Compound  Symmetry  Functional  Bulk modulus [GPa]
orthorhombic ordered In0.8Ga0.2As0.8Sb0.2  Imm2  DFT-PBEsol  54
rhombohedral Be3ZnTe3S  R3m  optPBE-vdW  58
orthorhombic ordered CsRbTe0.5Se0.5  Imma  DFT-PBEsol  13
BaCaCdPAs  Cmc21  PET-MAD-S 1.6 (machine-learned potential)  45
tetragonal Li2ZnHfS4  P-42m  DFT-PBEsol  44
orthorhombic W2Ru2Cu3Ni  Fmmm  DFT-HSE06  246
trigonal Y3AsS2  P-3m1  DFT-PBEsol  95
RbCo3O6  C2/m  DFT-PBEsol  73
orthorhombic HfNbZr2Ti4As4  Amm2  PET-MAD-S 1.6 (machine-learned potential)  127
trigonal MnFe2Co2  P3m1  PET-OMat-S (machine-learned potential)  72
Cd2ZnTe3  C2  bond-order (force field)  41
monoclinic VSn2O6  C2/m  DFT-r2SCAN  150